Calculated properties

Formula  Space group  System  Theory  Result
Ti6Al2C  Fm-3m  (111) surface, 18.9 Å film  rev-vdW-DF2  density of states within about 0.2 eV of the Fermi level 1.382 states/eV per atom; spin polarisation near the Fermi level 0.21 %; largest spin moment on one atom 0.412 μB
Pd1 Ti5(100) surface  Cmmm  6.6 Å thin film  SG4  density of states within about 0.2 eV of the Fermi level 1.799 states/eV per atom
Mg1 Sc2 Zn1(110) surface  P4mm  8.9 Å thin film  PBEsol  density of states within about 0.2 eV of the Fermi level 1.175 states/eV per atom
Ca3Mg4  P63/m  (0001) surface, 8.2 Å film  TM  density of states within about 0.2 eV of the Fermi level 0.896 states/eV per atom